According to HSEsol, tetragonal ordered LiIn0.5Ga0.5S2 [I-4] has a volume per atom of 20.8 Å^3/atom.
According to r²SCAN, orthorhombic ordered In0.25Ga0.75As [Amm2] has a volume per atom of 25.5 Å^3/atom.
At the r²SCAN level, SnGe2SiTe4S4 [P2] shows a volume per atom of 31.2 Å^3/atom.
At the PET-OMAD-S (machine-learned potential) level, orthorhombic Rh3In [Pmmn] shows a volume per atom of 14.9 Å^3/atom.
At the PET-OMat-S (machine-learned potential) level, TiTaPt2Al4 [Pmm2] shows a volume per atom of 15.7 Å^3/atom.
According to EAM (force field), CoNi3 [R-3m] has a volume per atom of 11.0 Å^3/atom.
At the r²SCAN level, monoclinic ordered Cd0.8Hg0.2S0.4Se0.6 [Cm] shows a volume per atom of 27.6 Å^3/atom.
According to SevenNet-l3i5 (machine-learned potential), monoclinic Sc6ON4 [C2/m] has a volume per atom of 12.7 Å^3/atom.